{"compound": "Ba6Sc3AlO12", "space_group": "Amm2", "method": "DFT (r2SCAN)", "average distance between Sc and its 5 nearest neighbours [Å]": 2.080}